Relaxed structures from a DFT study of randomly placed Ti atoms on Ir sites in Ir (Fm-3m); 2.9 per 100 lattice sites

They can include metastable forms, forms that only their symmetry keeps from distorting, and reference structures, such as a clean host or a free molecule. Many lattices were held, and may come from another functional. Learned potentials proposed many of the starting structures, and made any amorphous part.

A periodic cell (202 Ir and 6 Ti atoms), relaxed in PBEsol with the lattice free:
208
Lattice="3.8377 -9.5883 9.5897 3.8341 -7.6723 -11.5077 13.4193 5.7505 0.0025" pbc="T T T"
Ir 5.798 -7.679 -9.613
Ir 7.656 -5.772 -9.578
Ir 11.517 -5.748 -9.594
Ir 17.253 -3.851 -9.577
Ir 9.591 -3.838 -9.589
Ir 13.422 -3.844 -9.592
Ir 15.341 -1.935 -9.585
Ir 5.75 -9.591 -7.678
Ir 9.576 -9.591 -7.68
Ir 3.823 -7.674 -7.657
Ir 7.672 -7.687 -7.687
Ir 11.515 -7.672 -7.664
Ir 5.772 -5.76 -7.688
Ir 9.589 -5.758 -7.677
Ir 13.429 -5.756 -7.683
Ir 17.252 -5.765 -7.681
Ir 15.344 -3.869 -7.698
Ir 7.671 -3.821 -7.655
Ir 11.508 -3.836 -7.675
Ir 13.425 -1.924 -7.665
Ir 15.331 -0.006 -7.658
Ir 9.583 -11.51 -5.757
Ir 7.67 -9.587 -5.766
Ir 5.748 -7.678 -5.759
Ir 9.585 -7.676 -5.759
Ir 13.42 -7.67 -5.758
Ir 17.254 -7.671 -5.76
Ir 3.833 -5.768 -5.765
Ir 15.338 -5.754 -5.759
Ir 9.591 -3.84 -5.757
Ir 13.424 -3.837 -5.76
Ir 7.683 -1.933 -5.784
Ir 11.506 -1.918 -5.751
Ir 5.767 -11.514 -5.744
Ir 11.521 -9.589 -5.742
Ir 11.489 -5.756 -5.741
Ir 7.664 -5.743 -5.74
Ir 5.743 -3.837 -5.75
Ir 17.24 -3.837 -5.737
Ir 15.339 -1.893 -5.725
Ir 13.425 -0.001 -5.739
Ir 15.339 1.903 -5.74
Ir 7.676 0.005 -3.851
Ir 9.592 -13.428 -3.835
Ir 7.665 -11.503 -3.844
Ir 11.492 -11.497 -3.831
Ir 15.34 -11.514 -3.835
Ir 5.766 -9.606 -3.839
Ir 9.591 -9.594 -3.841
Ir 13.42 -9.595 -3.835
Ir 17.254 -9.593 -3.831
Ir 3.833 -7.655 -3.828
Ir 7.671 -7.676 -3.843
Ir 11.505 -7.675 -3.831
Ir 15.334 -7.674 -3.842
Ir 19.17 -7.681 -3.83
Ir 9.593 -5.754 -3.837
Ir 13.423 -5.753 -3.841
Ir 17.254 -5.76 -3.836
Ir 5.744 -5.749 -3.837
Ir 3.833 -3.84 -3.836
Ir 7.663 -3.837 -3.834
Ir 11.489 -3.85 -3.834
Ir 15.341 -3.828 -3.839
Ir 5.762 -1.909 -3.829
Ir 9.581 -1.918 -3.834
Ir 13.431 -1.914 -3.839
Ir 11.506 -0.006 -3.828
Ti 15.333 -0.011 -3.844
Ir 13.426 1.906 -3.83
Ir 9.59 -15.344 -1.917
Ir 7.657 -13.403 -1.915
Ir 11.508 -13.431 -1.919
Ir 15.355 -13.413 -1.927
Ir 5.75 -11.511 -1.915
Ir 9.585 -11.512 -1.918
Ir 13.42 -11.516 -1.919
Ir 17.26 -11.515 -1.916
Ir 7.673 -9.591 -1.917
Ir 11.502 -9.587 -1.91
Ir 15.335 -9.591 -1.92
Ir 19.174 -9.596 -1.909
Ir 5.755 -7.67 -1.92
Ir 9.586 -7.672 -1.918
Ir 13.42 -7.671 -1.916
Ir 17.252 -7.678 -1.913
Ir 3.823 -5.757 -1.942
Ir 7.681 -5.774 -1.922
Ir 11.506 -5.757 -1.915
Ir 15.338 -5.752 -1.92
Ir 1.924 -3.836 -1.92
Ir 5.743 -3.827 -1.914
Ir 9.581 -3.834 -1.915
Ir 13.427 -3.837 -1.921
Ir 17.259 -3.836 -1.917
Ti 3.839 -1.965 -1.949
Ir 7.669 -1.907 -1.926
Ir 11.519 -1.947 -1.93
Ir 15.332 -1.904 -1.924
Ir 5.733 -0.014 -1.91
Ir 9.574 0.002 -1.914
Ir 13.407 -0.017 -1.921
Ir 11.5 1.913 -1.912
Ir 13.416 3.831 -1.925
Ir 7.662 -15.334 0.005
Ir 9.585 -13.423 0.003
Ir 7.669 -11.504 0.005
Ir 11.505 -11.512 0.001
Ir 15.327 -11.477 0.016
Ir 5.753 -9.588 -0.003
Ir 9.588 -9.593 0.003
Ir 13.419 -9.59 0.005
Ir 17.26 -9.595 0.007
Ir 3.84 -7.661 -0.007
Ir 7.675 -7.678 -0.001
Ir 11.506 -7.671 0.002
Ir 15.336 -7.672 -0.002
Ir 19.172 -7.677 0.015
Ir 13.425 -5.754 0.004
Ir 17.258 -5.76 -0.002
Ir 5.766 -5.747 0.014
Ir 9.59 -5.748 -0.001
Ir 15.342 -3.853 0.01
Ir 3.827 -3.818 -0.01
Ir 7.671 -3.845 0.002
Ir 11.503 -3.834 0
Ir 1.948 -1.893 0.009
Ir 5.726 -1.904 0
Ir 9.57 -1.914 0.002
Ir 13.421 -1.923 0
Ir 0.019 -0.004 0.003
Ir 7.648 0.008 -0.004
Ir 11.483 0.006 0.027
Ir 15.332 0.003 -0.005
Ti 3.839 0.095 0.001
Ir 5.763 1.929 0.011
Ir 9.582 1.919 0.001
Ir 13.399 1.9 0.009
Ir 11.517 3.828 0.006
Ir 7.671 -13.429 1.926
Ir 5.751 -11.488 1.91
Ir 9.581 -11.509 1.925
Ir 13.422 -11.507 1.922
Ir 7.675 -9.588 1.922
Ir 11.501 -9.582 1.922
Ir 15.321 -9.589 1.908
Ir 5.756 -7.671 1.919
Ir 9.591 -7.667 1.921
Ir 13.419 -7.668 1.923
Ir 17.254 -7.677 1.925
Ir 3.83 -5.758 1.924
Ir 7.682 -5.77 1.915
Ir 11.508 -5.754 1.922
Ir 15.344 -5.754 1.92
Ir 1.917 -3.824 1.905
Ir 5.742 -3.824 1.913
Ir 9.589 -3.832 1.918
Ir 13.423 -3.837 1.922
Ir 17.255 -3.831 1.918
Ti 3.831 -1.967 1.949
Ir 7.65 -1.945 1.941
Ir 11.503 -1.912 1.919
Ir 15.349 -1.933 1.915
Ir 5.734 -0.014 1.901
Ir 9.587 0.005 1.916
Ir 13.397 -0.009 1.916
Ti 11.502 1.922 1.928
Ir 7.671 -11.505 3.847
Ir 5.756 -9.595 3.844
Ir 9.589 -9.587 3.845
Ir 13.427 -9.585 3.842
Ir 3.842 -7.666 3.834
Ir 7.659 -7.662 3.816
Ir 11.505 -7.669 3.848
Ir 15.352 -7.675 3.823
Ir 9.593 -5.753 3.839
Ir 13.421 -5.756 3.843
Ir 17.247 -5.762 3.823
Ir 5.748 -5.749 3.838
Ir 3.827 -3.829 3.825
Ir 7.669 -3.841 3.839
Ir 11.505 -3.82 3.825
Ir 15.338 -3.84 3.842
Ir 9.581 -1.917 3.837
Ir 13.42 -1.914 3.836
Ir 11.501 0.01 3.831
Ir 15.336 -0.003 3.838
Ir 7.672 -5.737 5.738
Ir 17.253 -3.836 5.738
Ir 5.759 -11.521 5.766
Ir 7.675 -9.602 5.771
Ir 5.767 -7.677 5.76
Ir 9.594 -7.674 5.765
Ir 13.419 -7.673 5.769
Ir 3.842 -5.776 5.772
Ir 11.507 -5.77 5.771
Ir 15.332 -5.739 5.767
Ir 9.59 -3.844 5.757
Ir 13.422 -3.845 5.757
Ir 11.505 -1.938 5.766
Ir 15.333 -1.916 5.752
Ir 5.782 -9.605 7.688
Ir 3.831 -7.66 7.678
Ir 7.685 -7.693 7.683
Ti 11.507 -7.67 7.673
Ir 9.593 -5.767 7.672
Ir 13.414 -5.763 7.677
Ir 15.363 -3.805 7.664

A periodic cell (202 Ir and 6 Ti atoms), relaxed in PBEsol with the lattice free:
208
Lattice="3.8332 -7.6714 -11.5083 -11.506 3.8366 -7.675 7.6691 11.5081 -3.836" pbc="T T T"
Ir -1.933 3.852 -21.104
Ir -0.001 5.753 -21.099
Ir -5.772 -1.905 -19.187
Ir -3.834 0 -19.18
Ir -1.928 1.925 -19.171
Ir -3.84 3.836 -19.18
Ir 0.001 3.832 -19.192
Ir -1.919 5.752 -19.187
Ir 1.899 5.766 -19.152
Ir -0.006 7.677 -19.179
Ir -5.757 -3.838 -17.267
Ir -7.678 -1.92 -17.264
Ir -3.84 -1.921 -17.258
Ir -5.756 0.002 -17.263
Ir -3.83 1.917 -17.265
Ir -0.006 1.917 -17.273
Ir 3.834 1.916 -17.265
Ir -1.916 3.842 -17.265
Ir 1.914 3.832 -17.265
Ir 5.743 3.836 -17.265
Ir -3.842 5.753 -17.266
Ir -0.003 5.756 -17.266
Ir 3.834 5.76 -17.261
Ir -1.937 7.675 -17.276
Ir 1.915 7.676 -17.256
Ir -0.005 9.593 -17.263
Ir -1.933 -0.006 -17.24
Ir -3.837 -3.847 -15.355
Ir 1.916 -1.924 -15.351
Ir -7.687 0.002 -15.366
Ir 0.015 0 -15.364
Ir -5.751 1.917 -15.351
Ir -3.841 3.854 -15.367
Ir -1.911 5.748 -15.359
Ir 1.925 9.58 -15.377
Ir -0.007 -3.834 -15.34
Ir -5.755 -1.917 -15.344
Ir -1.925 -1.903 -15.323
Ir -3.838 0.002 -15.342
Ir 3.832 -0.004 -15.346
Ir -1.918 1.92 -15.342
Ir 1.914 1.924 -15.346
Ir 5.749 1.92 -15.343
Ir -0.001 3.837 -15.342
Ir 3.833 3.838 -15.345
Ir 7.673 3.832 -15.345
Ir 1.915 5.763 -15.34
Ir 5.751 5.755 -15.344
Ir -3.833 7.677 -15.344
Ir -0.008 7.661 -15.333
Ir 3.816 7.685 -15.331
Ir -1.912 9.592 -15.337
Ir -0.018 -5.753 -13.413
Ir -1.91 -3.835 -13.444
Ir 1.92 -3.834 -13.431
Ir -3.841 -1.903 -13.411
Ir -0.001 -1.921 -13.426
Ir 3.837 -1.904 -13.415
Ir -9.581 0.005 -13.425
Ir -5.744 0.021 -13.437
Ir -1.93 -0.006 -13.418
Ir 1.911 -0.001 -13.429
Ir 5.752 0.002 -13.425
Ir -7.654 1.91 -13.428
Ir -3.833 1.913 -13.417
Ir -0.004 1.924 -13.424
Ir 3.833 1.922 -13.429
Ir 7.664 1.917 -13.419
Ir -5.753 3.837 -13.428
Ir -1.935 3.817 -13.446
Ir 1.917 3.848 -13.428
Ir 5.769 3.821 -13.424
Ir 9.582 3.838 -13.424
Ir -3.828 5.756 -13.425
Ir 0.006 5.769 -13.424
Ir 3.827 5.77 -13.435
Ir 7.663 5.754 -13.426
Ir -5.762 7.669 -13.438
Ir -1.911 7.681 -13.407
Ti 1.909 7.669 -13.422
Ir 5.735 7.672 -13.431
Ir -3.831 9.588 -13.42
Ir 0.003 9.593 -13.44
Ir -1.925 11.52 -13.43
Ti -1.92 9.645 -11.559
Ir 1.912 -5.752 -11.513
Ir 0.01 -3.847 -11.505
Ir 3.838 -3.838 -11.513
Ir -1.935 -1.908 -11.505
Ir 1.914 -1.919 -11.511
Ir 5.753 -1.918 -11.507
Ir -7.663 0.001 -11.51
Ti -3.831 0.001 -11.519
Ir -0.008 0.003 -11.508
Ir 3.833 -0.004 -11.514
Ir -9.595 1.945 -11.541
Ir -5.739 1.899 -11.497
Ir -1.916 1.911 -11.522
Ir 1.915 1.92 -11.507
Ir 5.744 1.919 -11.507
Ir -3.84 3.832 -11.506
Ir 3.833 3.844 -11.515
Ir 7.671 3.835 -11.5
Ir -7.684 3.854 -11.514
Ir 0.016 3.857 -11.503
Ir 1.921 5.744 -11.514
Ir -5.764 5.754 -11.526
Ir -1.921 5.763 -11.503
Ir 5.75 5.752 -11.511
Ir 9.577 5.76 -11.51
Ir -3.8 7.692 -11.494
Ir -0.019 7.681 -11.496
Ir 3.816 7.661 -11.506
Ir 7.656 7.681 -11.512
Ir -5.735 9.589 -11.504
Ir 1.898 9.589 -11.529
Ir -3.829 11.508 -11.513
Ir -0.005 11.508 -11.5
Ir -1.912 13.419 -11.506
Ir 1.92 -3.836 -9.589
Ir -3.837 -1.913 -9.593
Ir -0.007 -1.933 -9.61
Ir 3.831 -1.914 -9.59
Ir -5.755 -0.014 -9.594
Ir -1.919 0.011 -9.596
Ir 1.911 -0.001 -9.59
Ir 5.746 0 -9.591
Ir -7.663 1.921 -9.594
Ir -3.843 1.919 -9.608
Ir -0.012 1.919 -9.581
Ir 3.847 1.913 -9.608
Ir -9.588 3.835 -9.593
Ir -5.764 3.806 -9.577
Ir -1.92 3.847 -9.59
Ir 1.937 3.802 -9.568
Ir 5.749 3.836 -9.595
Ir -7.652 5.754 -9.576
Ir -3.833 5.753 -9.587
Ir -0.003 5.777 -9.6
Ir 3.831 5.754 -9.592
Ir 7.668 5.757 -9.588
Ir -5.737 7.671 -9.595
Ir 1.906 7.683 -9.601
Ir 5.765 7.68 -9.577
Ir -7.664 9.589 -9.593
Ir -3.809 9.579 -9.609
Ir -0.03 9.577 -9.6
Ir 3.806 9.578 -9.598
Ir -1.915 11.488 -9.604
Ir 1.925 11.537 -9.588
Ir 0.007 13.428 -9.593
Ti -1.922 7.623 -9.548
Ir -1.907 -1.926 -7.676
Ir 1.914 -1.913 -7.676
Ir -3.849 0.006 -7.686
Ir 3.835 -0.002 -7.672
Ti -5.755 1.917 -7.671
Ir -1.92 1.921 -7.662
Ir 1.908 1.918 -7.662
Ir 5.748 1.921 -7.673
Ir -7.666 3.822 -7.671
Ir -3.84 3.838 -7.661
Ir -0.008 3.825 -7.663
Ir 3.837 3.838 -7.666
Ir -5.757 5.747 -7.678
Ir 1.911 5.749 -7.674
Ir -1.904 5.771 -7.674
Ir 5.738 5.752 -7.687
Ir -3.832 7.672 -7.685
Ir -0.014 7.663 -7.679
Ir 3.832 7.668 -7.676
Ir 7.664 7.677 -7.675
Ir -1.919 9.588 -7.689
Ir 5.752 9.597 -7.672
Ir -0.007 11.503 -7.679
Ir 3.84 11.509 -7.674
Ir 0.006 0.014 -7.647
Ir 1.919 9.569 -7.649
Ir 0.003 -1.907 -5.754
Ir -1.917 0.007 -5.759
Ir 1.901 0.014 -5.76
Ir -3.837 1.916 -5.767
Ti 0.001 1.919 -5.754
Ir 3.825 1.92 -5.759
Ir -5.75 3.829 -5.766
Ir 1.905 3.83 -5.756
Ir 0.001 5.741 -5.751
Ir -3.854 5.762 -5.762
Ir -1.921 7.67 -5.759
Ir 5.754 7.668 -5.752
Ir 3.835 9.595 -5.759
Ir 5.754 11.511 -5.762
Ir -1.916 3.806 -5.73
Ir 3.855 5.767 -5.75
Ir 1.933 7.667 -5.74
Ir 7.672 9.577 -5.742
Ir -0.004 0.016 -3.846
Ir -5.75 1.91 -3.849
Ir -1.893 1.919 -3.832
Ir 1.916 1.916 -3.846
Ir 0.008 3.824 -3.843
Ir 3.838 3.838 -3.836
Ir 1.92 5.752 -3.838
Ir 3.836 7.673 -3.836
Ir 5.735 9.606 -3.838
Ir -0.003 1.92 -1.931
Ir 1.921 3.835 -1.918
Ir -0.001 -0.001 -0.005

A periodic cell (202 Ir and 6 Ti atoms), relaxed in PBEsol with the lattice free:
208
Lattice="-0.0009 11.5012 -7.6677 -0.0005 -7.6687 -11.5032 -15.3517 0.0005 -0.001" pbc="T T T"
Ir -3.831 3.833 -19.163
Ir -11.539 1.896 -17.258
Ir -7.655 1.937 -17.253
Ir -3.815 1.909 -17.254
Ir -0.031 1.944 -17.251
Ir -13.443 3.824 -17.262
Ir -9.587 3.838 -17.256
Ir -5.762 3.841 -17.257
Ti -1.918 3.83 -17.256
Ir -9.597 1.905 -15.355
Ir -13.462 5.738 -15.353
Ir -5.737 5.75 -15.36
Ir -15.35 0 -15.343
Ir -11.515 -0.014 -15.343
Ir -7.68 -0.002 -15.334
Ir -3.837 0 -15.337
Ir -13.438 1.923 -15.339
Ir -5.754 1.924 -15.334
Ir -1.922 1.93 -15.344
Ir -11.513 3.837 -15.337
Ir -7.673 3.848 -15.341
Ir -3.835 3.838 -15.346
Ir -0.016 3.839 -15.346
Ir -9.598 5.743 -15.34
Ir -1.911 5.73 -15.345
Ir -13.437 -3.836 -13.423
Ir -9.596 -3.837 -13.421
Ir -5.755 -3.844 -13.415
Ir -1.918 -3.821 -13.439
Ir -11.51 -1.917 -13.417
Ir -7.661 -1.903 -13.412
Ir -3.847 -1.921 -13.41
Ir -0.009 -1.916 -13.401
Ir -13.435 0.005 -13.434
Ir -9.6 0.002 -13.421
Ir -5.75 0.005 -13.424
Ir -1.921 -0.01 -13.412
Ir -11.515 1.933 -13.413
Ir -7.681 1.9 -13.41
Ir -3.834 1.921 -13.429
Ir -0.001 1.913 -13.431
Ir -13.422 3.831 -13.405
Ir -9.594 3.844 -13.412
Ir -5.775 3.835 -13.406
Ir -1.918 3.833 -13.424
Ir -15.351 5.752 -13.421
Ir -11.524 5.757 -13.398
Ir -7.684 5.76 -13.418
Ir -3.828 5.757 -13.402
Ir -7.671 -7.656 -11.493
Ir -0.011 -7.666 -11.498
Ir -9.584 -5.761 -11.503
Ir -5.76 -5.76 -11.505
Ir -1.925 -5.756 -11.486
Ir -13.435 -5.749 -11.499
Ir -11.512 -3.837 -11.505
Ir -7.677 -3.847 -11.482
Ir -3.838 -3.843 -11.5
Ir -0.001 -3.845 -11.5
Ir -13.447 -1.915 -11.524
Ir -9.608 -1.923 -11.514
Ir -5.749 -1.923 -11.514
Ir -1.902 -1.912 -11.522
Ir -15.348 0.009 -11.503
Ir -11.514 0.007 -11.502
Ir -7.677 0 -11.494
Ir -3.843 0.006 -11.501
Ir -13.449 1.9 -11.5
Ir -9.592 1.934 -11.512
Ir -5.744 1.912 -11.51
Ir -1.921 1.915 -11.503
Ir -15.349 3.829 -11.508
Ir -11.508 3.84 -11.506
Ir -7.687 3.841 -11.51
Ir -3.839 3.832 -11.507
Ir -5.771 5.742 -11.49
Ir -13.419 5.753 -11.505
Ti -9.597 5.756 -11.509
Ir -1.922 5.753 -11.507
Ir -15.345 7.665 -11.502
Ir -11.511 7.659 -11.499
Ir -7.68 7.667 -11.506
Ir -3.844 7.669 -11.502
Ir -11.511 -5.75 -9.582
Ti -7.675 -5.755 -9.587
Ir -3.843 -5.763 -9.581
Ir -0.009 -5.761 -9.587
Ir -13.413 -3.819 -9.587
Ir -9.592 -3.836 -9.585
Ir -5.77 -3.816 -9.583
Ir -1.926 -3.836 -9.589
Ir -11.518 -1.908 -9.577
Ir -7.67 -1.935 -9.572
Ir -3.835 -1.909 -9.583
Ir -0.001 -1.923 -9.586
Ir -13.431 -0.008 -9.584
Ir -9.589 -0.018 -9.574
Ir -5.76 -0.017 -9.572
Ir -1.926 -0.006 -9.583
Ir -11.513 1.901 -9.602
Ir -7.68 1.914 -9.58
Ir -3.837 1.911 -9.587
Ir 0 1.912 -9.584
Ir -13.43 3.837 -9.585
Ir -9.595 3.839 -9.6
Ir -5.761 3.832 -9.59
Ir -1.92 3.833 -9.587
Ir -11.504 5.744 -9.587
Ir -7.673 5.745 -9.607
Ir -3.84 5.746 -9.582
Ir -0.009 5.746 -9.607
Ir -1.92 7.65 -9.594
Ir -13.433 7.664 -9.578
Ir -9.597 7.651 -9.597
Ir -5.756 7.668 -9.586
Ir -11.509 9.595 -9.606
Ir -7.68 9.565 -9.604
Ir -3.841 9.589 -9.582
Ir -0.003 9.581 -9.581
Ir -11.5 -3.825 -7.668
Ir -7.676 -3.835 -7.652
Ir -3.85 -3.823 -7.672
Ir -0.005 -3.834 -7.67
Ir -13.425 -1.917 -7.663
Ti -9.578 -1.92 -7.667
Ti -5.774 -1.917 -7.662
Ir -1.926 -1.919 -7.664
Ir -11.504 -0.007 -7.669
Ir -7.674 -0.016 -7.671
Ir -3.852 -0.013 -7.666
Ir 0 -0.002 -7.668
Ir -13.443 1.934 -7.671
Ir -9.612 1.91 -7.654
Ir -5.742 1.927 -7.675
Ir -1.906 1.929 -7.671
Ir -15.348 3.827 -7.668
Ir -11.51 3.835 -7.663
Ir -7.682 3.827 -7.669
Ir -3.839 3.824 -7.668
Ir -5.747 5.749 -7.655
Ir -1.916 5.748 -7.665
Ir -9.606 5.752 -7.667
Ir -15.35 7.672 -7.667
Ir -11.512 7.657 -7.67
Ir -7.683 7.667 -7.677
Ir -3.835 7.672 -7.67
Ir -13.438 9.576 -7.677
Ir -9.595 9.595 -7.654
Ir -5.756 9.582 -7.67
Ir -1.921 9.591 -7.668
Ir -11.521 11.499 -7.668
Ir -13.44 5.742 -7.647
Ir -13.429 -3.834 -5.755
Ir -9.594 -3.828 -5.756
Ir -5.759 -3.829 -5.765
Ir -11.507 -1.921 -5.762
Ir -3.849 -1.914 -5.763
Ir 0 -1.915 -5.753
Ir -13.431 0.007 -5.755
Ir -9.594 -0.004 -5.76
Ir -5.762 -0.006 -5.765
Ir -1.921 0.004 -5.753
Ir -7.66 1.9 -5.751
Ir -9.602 3.845 -5.754
Ir -15.339 5.762 -5.761
Ti -11.517 5.756 -5.758
Ir -7.684 5.751 -5.756
Ir -3.841 5.755 -5.756
Ir -13.403 7.643 -5.752
Ir -9.605 7.664 -5.753
Ir -1.922 -3.815 -5.737
Ir -7.674 -1.909 -5.748
Ir -11.518 1.919 -5.744
Ir -3.837 1.916 -5.748
Ir -0.017 1.904 -5.739
Ir -13.423 3.843 -5.749
Ir -5.76 3.83 -5.747
Ir -1.915 3.835 -5.749
Ir -5.776 7.659 -5.75
Ir -1.917 7.677 -5.749
Ir -13.466 -1.904 -3.826
Ir -9.613 -1.92 -3.83
Ir -5.723 -1.903 -3.827
Ir -1.905 -1.92 -3.82
Ir -11.519 -0.003 -3.837
Ir -7.673 -0.007 -3.836
Ir -3.839 -0.002 -3.836
Ir 0 0.002 -3.828
Ir -13.429 1.922 -3.834
Ir -9.594 1.933 -3.821
Ir -5.758 1.931 -3.819
Ir -1.924 1.91 -3.827
Ir -15.346 3.842 -3.84
Ir -11.517 3.848 -3.847
Ir -7.681 3.839 -3.83
Ir -3.837 3.842 -3.838
Ir -13.424 5.749 -3.837
Ir -9.608 5.752 -3.844
Ir -5.758 5.751 -3.835
Ir -1.914 5.754 -3.837
Ir -13.424 0.001 -1.928
Ir -9.591 0 -1.913
Ir -5.772 0.006 -1.926
Ir -1.918 -0.001 -1.907
Ir -11.531 1.906 -1.917
Ir -7.68 1.921 -1.912
Ir -3.818 1.916 -1.929
Ir -0.001 1.92 -1.918
